Calculated properties

| Compound | Symmetry | System | Theory | Remark | Result |
|---|---|---|---|---|---|
| cobalt disilicide | No. 225 | unsupported Ø 0.6 nm nanowire with [100] axial orientation, made, 12 atoms per repeat, as Co4Si8, 300 K, current along the wire | PBEsol on rescaled r²SCAN geometries | not checked against measurements; partly reconstructed from the ideal cut | ballistic conductance Gb 1.29 G₀; ballistic Landauer conductance per cross-sectional area G/A 0.353 ×10¹⁵ S/m²; ballistic G/A as a fraction of the bulk value 0.438; conductivity relative to bulk at the same constant relaxation time 0.104; percentage of ballistic conductance carried by majority-spin electrons 45 % |
| wolfram | No. 229 | unsupported Ø 1.19 nm nanowire with [111] axial orientation, made, 19 atoms per repeat, 300 K, current along the wire | PBEsol on rescaled r²SCAN geometries | not checked against measurements | ballistic conductance at E − EF = -0.2 eV 17.1 G₀; ballistic conductance at E − EF = -0.1 eV 16.8 G₀; ballistic conductance at E − EF = +0.1 eV 18.0 G₀; ballistic conductance at E − EF = +0.2 eV 15.3 G₀ |
| aluminium | No. 225 | unsupported Ø 0.46 nm nanowire with [110] axial orientation, made, 3 atoms per repeat, 300 K, current along the wire | RPBE on rescaled r²SCAN geometries | not checked against measurements | ballistic conductance at E − EF = -0.2 eV 4.74 G₀; ballistic conductance at E − EF = -0.1 eV 4.99 G₀; ballistic conductance at E − EF = +0.1 eV 4.95 G₀; ballistic conductance at E − EF = +0.2 eV 3.91 G₀ |
| RhSi | P213 | free-standing 1.06 nm diameter [100] nanowire, 32 atoms per repeat, as Rh16Si16, 300 K, current along the wire | PBEsol + non-self-consistent spin-orbit coupling on rescaled r²SCAN geometries | not checked against measurements | ballistic conductance Gb 2.89 G₀; ballistic Landauer conductance per cross-sectional area G/A 0.256 ×10¹⁵ S/m²; ballistic G/A as a fraction of the bulk value 2.68; conductivity relative to bulk at the same constant relaxation time 1.98 |
| scandium trialuminide | No. 221 | unsupported Ø 0.95 nm nanowire with [110] axial orientation, made, 24 atoms per repeat, as Al18Sc6, 300 K, current along the wire | PBEsol on rescaled r²SCAN geometries | not checked against measurements | ballistic conductance Gb 5.41 G₀; ballistic Landauer conductance per cross-sectional area G/A 0.595 ×10¹⁵ S/m²; ballistic G/A as a fraction of the bulk value 1.03; conductivity relative to bulk at the same constant relaxation time 0.606 |
| Nb | Im-3m | free-standing 1.97 nm diameter [111] nanowire, 48 atoms per repeat, 300 K, current along the wire | RPBE on rescaled r²SCAN geometries | not checked against measurements; the k-mesh may miscount a channel | ballistic conductance at E − EF = -0.2 eV 31.7 G₀; ballistic conductance at E − EF = -0.1 eV 32.7 G₀; ballistic conductance at E − EF = +0.1 eV 34.5 G₀; ballistic conductance at E − EF = +0.2 eV 33.4 G₀ |
| molybdenum | No. 229 | unsupported Ø 0.6 nm nanowire with [110] axial orientation, made, 8 atoms per repeat, 300 K, current along the wire | RPBE on rescaled r²SCAN geometries | not checked against measurements; functionals differ widely on its moments; the k-mesh may miscount a channel | ballistic conductance Gb 3.58 G₀; ballistic Landauer conductance per cross-sectional area G/A 0.975 ×10¹⁵ S/m²; ballistic G/A as a fraction of the bulk value 0.834; conductivity relative to bulk at the same constant relaxation time 0.199; percentage of ballistic conductance from the spin channel that dominates transport 50 % |
| elemental ruthenium | No. 194 | unsupported Ø 0.8 nm nanowire with [2-1-10] axial orientation, made, 10 atoms per repeat, 300 K, current along the wire | r2SCAN | not checked against measurements; magnetic here, unlike the bulk, perhaps spuriously; functionals differ widely on its moments | ballistic conductance at E − EF = -0.2 eV 8.45 G₀; ballistic conductance at E − EF = -0.1 eV 8.50 G₀; ballistic conductance at E − EF = +0.1 eV 9.87 G₀; ballistic conductance at E − EF = +0.2 eV 10.1 G₀ |
| nickel monoaluminide | No. 221 | unsupported Ø 0.61 nm nanowire with [110] axial orientation, made, 10 atoms per repeat, as Al5Ni5, 300 K, current along the wire | RPBE on rescaled r²SCAN geometries | not checked against measurements; functionals differ widely on its moments; its moments gain little, and may vanish with more k-points | ballistic conductance Gb 4.90 G₀; ballistic Landauer conductance per cross-sectional area G/A 1.26 ×10¹⁵ S/m²; ballistic G/A as a fraction of the bulk value 1.27; conductivity relative to bulk at the same constant relaxation time 0.790 |
| tantalum(III) nitride | No. 187 | unsupported Ø 0.87 nm nanowire with [0001] axial orientation, made, 16 atoms per repeat, as Ta8N8, 300 K, current along the wire | PBEsol on rescaled r²SCAN geometries | not checked against measurements | ballistic conductance at E − EF = -0.2 eV 5.70 G₀; ballistic conductance at E − EF = -0.1 eV 5.94 G₀; ballistic conductance at E − EF = +0.1 eV 6.90 G₀; ballistic conductance at E − EF = +0.2 eV 7.14 G₀ |
| ruthenium monosilicide | No. 221 | unsupported Ø 0.93 nm nanowire with [100] axial orientation, made, 16 atoms per repeat, as Ru8Si8, 300 K, current along the wire | PBEsol + non-self-consistent spin-orbit coupling on rescaled r²SCAN geometries | not checked against measurements; functionals differ widely on its moments; its moments gain little, and may vanish with more k-points | ballistic conductance Gb 7.47 G₀; ballistic Landauer conductance per cross-sectional area G/A 0.854 ×10¹⁵ S/m²; ballistic G/A as a fraction of the bulk value 1.95; conductivity relative to bulk at the same constant relaxation time 0.805 |
| cobalt monoaluminide | No. 221 | unsupported Ø 0.46 nm nanowire with [110] axial orientation, made, 6 atoms per repeat, as Al3Co3, 300 K, current along the wire | r²SCAN on rescaled PBEsol geometries | not checked against measurements; partly reconstructed from the ideal cut | ballistic conductance at E − EF = -0.2 eV 1.99 G₀; ballistic conductance at E − EF = -0.1 eV 1.71 G₀; ballistic conductance at E − EF = +0.1 eV 0.885 G₀; ballistic conductance at E − EF = +0.2 eV 1.71 G₀ |
| PtAl | P213 | free-standing 0.46 nm diameter [110] nanowire, 8 atoms per repeat, as Al4Pt4, 300 K, current along the wire | RPBE on rescaled r²SCAN geometries | not checked against measurements; partly reconstructed from the ideal cut | ballistic conductance at E − EF = -0.2 eV 2.52 G₀; ballistic conductance at E − EF = -0.1 eV 0.331 G₀; ballistic conductance at E − EF = +0.1 eV 0.378 G₀; ballistic conductance at E − EF = +0.2 eV 1.82 G₀ |
| AlIr | No. 221 | unsupported Ø 1.47 nm nanowire with [100] axial orientation, made, 38 atoms per repeat, as Al19Ir19, 300 K, current along the wire | r2SCAN | not checked against measurements | ballistic conductance Gb 15.2 G₀; ballistic Landauer conductance per cross-sectional area G/A 0.690 ×10¹⁵ S/m²; ballistic G/A as a fraction of the bulk value 2.14; conductivity relative to bulk at the same constant relaxation time 1.79 |
| cobalt monosilicide | No. 198 | unsupported Ø 0.42 nm nanowire with [110] axial orientation, made, 8 atoms per repeat, as Co4Si4, 300 K, current along the wire | PBEsol on rescaled r²SCAN geometries | not checked against measurements; partly reconstructed from the ideal cut | ballistic conductance Gb 0.585 G₀; ballistic Landauer conductance per cross-sectional area G/A 0.333 ×10¹⁵ S/m²; ballistic G/A as a fraction of the bulk value 4.38; conductivity relative to bulk at the same constant relaxation time 4.38; percentage of ballistic conductance carried by majority-spin electrons 78 % |
| PtSi | Pnma | free-standing 0.44 nm diameter [001] nanowire, 6 atoms per repeat, as Pt3Si3, 300 K, current along the wire | r2SCAN | not checked against measurements; partly reconstructed from the ideal cut | ballistic conductance at E − EF = -0.2 eV 0.134 G₀; ballistic conductance at E − EF = -0.1 eV 0.0030 G₀; ballistic conductance at E − EF = +0.1 eV 0.0015 G₀; ballistic conductance at E − EF = +0.2 eV 0.0678 G₀ |
| Cu | Fm-3m | free-standing 0.99 nm diameter [111] nanowire, 42 atoms per repeat, 300 K, current along the wire | PBEsol on rescaled r²SCAN geometries | not checked against measurements | ballistic conductance Gb 8.35 G₀; ballistic Landauer conductance per cross-sectional area G/A 0.840 ×10¹⁵ S/m²; ballistic G/A as a fraction of the bulk value 0.747; conductivity relative to bulk at the same constant relaxation time 0.531 |
| nickel monosilicide | No. 62 | unsupported Ø 1.28 nm nanowire with [010] axial orientation, made, 36 atoms per repeat, as Ni18Si18, 300 K, current along the wire | RPBE on rescaled r²SCAN geometries | not checked against measurements | ballistic conductance at E − EF = -0.2 eV 8.20 G₀; ballistic conductance at E − EF = -0.1 eV 8.41 G₀; ballistic conductance at E − EF = +0.1 eV 7.63 G₀; ballistic conductance at E − EF = +0.2 eV 8.16 G₀ |
| ruthenium monoaluminide | No. 221 | unsupported Ø 1.17 nm nanowire with [100] axial orientation, made, 24 atoms per repeat, as Al12Ru12, 300 K, current along the wire | r2SCAN | not checked against measurements; magnetic here, unlike the bulk, perhaps spuriously; functionals differ widely on its moments | ballistic conductance at E − EF = -0.2 eV 13.9 G₀; ballistic conductance at E − EF = -0.1 eV 12.3 G₀; ballistic conductance at E − EF = +0.1 eV 13.7 G₀; ballistic conductance at E − EF = +0.2 eV 12.9 G₀ |
| metallic silver | No. 225 | unsupported Ø 0.48 nm nanowire with [110] axial orientation, made, 3 atoms per repeat, 300 K, current along the wire | PBEsol + non-self-consistent spin-orbit coupling on rescaled r²SCAN geometries | not checked against measurements | ballistic conductance at E − EF = -0.2 eV 2.93 G₀; ballistic conductance at E − EF = -0.1 eV 2.99 G₀; ballistic conductance at E − EF = +0.1 eV 3.00 G₀; ballistic conductance at E − EF = +0.2 eV 3.00 G₀ |
| TaP | I41md | free-standing 1.24 nm diameter [110] nanowire, 36 atoms per repeat, as Ta18P18, 300 K, current along the wire | PBEsol on rescaled r²SCAN geometries | not checked against measurements; partly reconstructed from the ideal cut; the k-mesh may miscount a channel | ballistic conductance at E − EF = -0.2 eV 4.65 G₀; ballistic conductance at E − EF = -0.1 eV 4.54 G₀; ballistic conductance at E − EF = +0.1 eV 3.63 G₀; ballistic conductance at E − EF = +0.2 eV 3.80 G₀ |
| osmium | No. 194 | unsupported Ø 0.55 nm nanowire with [10-10] axial orientation, made, 8 atoms per repeat, 300 K, current along the wire | RPBE on rescaled r²SCAN geometries | not checked against measurements; functionals differ widely on its moments; its moments gain little, and may vanish with more k-points | ballistic conductance Gb 4.92 G₀; ballistic Landauer conductance per cross-sectional area G/A 1.58 ×10¹⁵ S/m²; ballistic G/A as a fraction of the bulk value 1.42; conductivity relative to bulk at the same constant relaxation time 0.863 |
| elemental rhodium | No. 225 | unsupported Ø 0.64 nm nanowire with [100] axial orientation, made, 9 atoms per repeat, 300 K, current along the wire | PBEsol on rescaled r²SCAN geometries | not checked against measurements; functionals differ widely on its moments; very sensitive to the Fermi level | ballistic conductance Gb 2.47 G₀; ballistic Landauer conductance per cross-sectional area G/A 0.595 ×10¹⁵ S/m²; ballistic G/A as a fraction of the bulk value 0.248; conductivity relative to bulk at the same constant relaxation time 0.0495 |
| tungsten silicide | No. 139 | unsupported Ø 1.65 nm nanowire with [100] axial orientation, made, 51 atoms per repeat, as W17Si34, 300 K, current along the wire | RPBE on rescaled r²SCAN geometries | not checked against measurements; functionals differ widely on its moments; the k-mesh may miscount a channel | ballistic conductance Gb 9.49 G₀; ballistic Landauer conductance per cross-sectional area G/A 0.338 ×10¹⁵ S/m²; ballistic G/A as a fraction of the bulk value 2.59; conductivity relative to bulk at the same constant relaxation time 0.769; percentage of ballistic conductance carried by majority-spin electrons 46 % |